Q: What does HISS give for O_i near the a-HfO<sub>2</sub>/a-InGa<sub>3</sub>Zn<sub>2</sub>O<sub>8</sub> interface (0.1 Å from interface 2 on the a-HfO<sub>2</sub> side, q = +2: 1 In + 2 O neighbours, q = -2: 2 Ga + 1 In + 1 Zn neighbours) (remark: one site in one model; the defect moves or rebonds away from this site; the same calculation in HSE06 missed its lab check)?
A: The 0/-2 trap level above the valence band edge of amorphous InGa<sub>3</sub>Zn<sub>2</sub>O<sub>8</sub> is 2.77 eV.

Task: estimate the HISS result for Cu_i near the a-Al<sub>2</sub>O<sub>3</sub>/a-InGa<sub>3</sub>Zn<sub>2</sub>O<sub>8</sub> interface (site in a-InGa<sub>3</sub>Zn<sub>2</sub>O<sub>8</sub> at 1.0 Å from interface no. 2, coordinated by 4 O in the +3 state and by 2 O in the +1 state) (remark: one site in one model; the glass itself may hold the carrier; includes a wider rearrangement of the stack; the defect moves or rebonds away from this site; not converged with the cell's size).
Answer: +3/+2 trap level above the valence band edge of amorphous InGa<sub>3</sub>Zn<sub>2</sub>O<sub>8</sub> 0.49 eV and +2/+1 trap level above the valence band edge of amorphous InGa<sub>3</sub>Zn<sub>2</sub>O<sub>8</sub> 3.21 eV